orthorhombic intermetallic CrRh$_6$In$_5$ (space group Cmmm); r2SCAN; elastic constant (C11) 287 GPa; elastic constant (C12) 91.9 GPa; elastic constant (C13) 140 GPa; elastic constant (C22) 283 GPa; elastic constant (C23) 141 GPa; elastic constant (C33) 231 GPa
monoclinic manganese platinum oxide MnPtO$_4$ (space group P2$_1$/c); r²SCAN+U; field gradient Vzz (Mn) 2.00 ×10²¹ V/m²; field gradient's asymmetry (Mn) 0.26; quadrupole coupling size (Mn) 16.0 MHz; highest NQR line (Mn) 4.73 MHz
monoclinic intermetallic ZrTiNi$_2$Sn$_2$ (space group Pm); r2SCAN; bulk modulus 134 GPa
BaAg2Zn4 (space group I4/mmm); r2SCAN; unscreened plasma energy of free electrons 4.68 eV; least unscreened plasma energy over polarisations 4.56 eV; lowest plasmon 10.58 eV; plasmonic quality −ε1/ε2 at 633 nm 0.16; sunlight absorbed by an opaque piece 35 %; daylight through a 10 nm film 17 %
trigonal C$_6$H$_{18}$ClN$_3$O$_7$S (space group P31c); r²SCAN+rVV10; energy above hull 119 meV/atom; cohesive energy 4.18 eV/atom; density 1.84 g/cm³
Ta2NiAl3 (space group R-3m); r2SCAN; interband ε2 (3 eV) 16; interband ε2 (5 eV) 11
tetragonal intermetallic WFe$_3$Pd$_{12}$ (space group P4/mmm); r2SCAN; volume 14.6 Å³/atom
monoclinic AgPdO(AsO$_4$) (space group C2/c); r2SCAN; absorption of a small sphere in water (400 to 700 nm) 18 μm²/μm³; absorption of a small sphere in water (700 to 1350 nm) 7.9 μm²/μm³